Simulation summary

Within r²SCAN, Mg5Ga2 (Ibam) is found to have a Drude plasma frequency in the a direction of 5.0 eV, a b-axis plasma energy of 5.3 eV and an ωp (E ∥ c) of 5.1 eV.

YNiC (P42/mmc) was studied in r²SCAN, where its plasma frequency equals 3.7 eV, its vF,rms equals 0.46 ×10⁶ m/s, its ω_log equals 25 meV, its ħω̄_2 equals 38 meV, its Eliashberg function moment 2∫ω α²F(ω) dω equals 170 meV² and its phonon energy at 50% of the integrated e-ph coupling strength λ equals 22 meV.

A15 HgZr3 was studied in PBEsol + spin-orbit coupling, where its plasma frequency equals 3.6 eV, its vF,rms equals 0.39 ×10⁶ m/s, its density of states at the Fermi level for both spins equals 0.67 per eV per atom, its electron–phonon coupling constant λ equals 0.29, its transport electron-phonon coupling constant equals 0.28 and its phonon energy at 50% of the integrated transport EPC strength λtr equals 17 meV.

Within r²SCAN, the Y-Sc-Pd compound YScPd (Pnma) is found to have a plasma frequency of 2.2 eV, a vF,rms of 0.21 ×10⁶ m/s, a density of states at the Fermi level for both spins of 0.99 per eV per atom, an electron–phonon coupling constant λ of 0.46, a transport electron-phonon coupling constant of 0.46 and a phonon energy at 50% of the integrated transport EPC strength λtr of 11 meV.